Q: What does DFT-r2SCAN give for ordered CdGe0.5Si0.5P2 (I-4)?
A: The cell volume per atom is 21.8 Å^3/atom.

Task: estimate the DFT-HSE06 result for Ba2Cr2OSe2F2 (I4/mmm) (remark: not the ground state).
Answer: C11 144.5 GPa, C12 47.01 GPa, C13 40.97 GPa, C33 76.76 GPa, C44 -418.6 GPa and highest spin moment of any atom 3.362 μB

Q: What does MS-B86bl give for LiNbTe2 (P63/mmc)?
A: The cell volume per atom is 22.7 Å^3/atom.

Task: estimate the TM result for L12 TaRh3 (Pm-3m) (uniaxial strain ε = +1.2% along [001]).
Answer: density of electronic states g(E) within roughly 0.2 eV on either side of the Fermi level 0.511 states/eV per atom, mean Fermi velocity ⟨vF⟩ 5.290 10⁵ m/s, strain energy per atom 2.116 meV atom⁻¹ and uniaxial stress σ (positive in tension) 3.966 GPa

Task: estimate the DFT-PBEsol result for V6WO12 (R-3) (remark: without LO-TO splitting).
Answer: highest phonon wavenumber at q = 0 (without LO–TO splitting) 674 cm-1

In the lab, unstrained AgBC4N4 (cubic, P-43m) shows a density of 1.964 g/cm³ (X-ray density).
Q: What does DFT-r2SCAN give for silver tetracyanoborate (P-43m) (uniaxial strain ε = -1% along [001])?
A: The ρ is 1.953 g/cc, the ⟨dNN⟩ is 1.303 Å, the shortest C–X distance (X in the first shell) is 1.151 Å, the longest C–X distance (X = first-shell neighbor) is 1.151 Å and the mean transverse strain ε_trans is 0.482 %.

Q: What does r2SCANh give for GaB2P3 (P3m1) (+0.8% equibiaxial strain in (0001))?
A: The cell volume per atom is 14.4 Å^3/atom.

Q: What does DFT-r2SCAN give for ScGe2SbSe5 (Cm)?
A: The E_f is -0.66 eV atom⁻¹.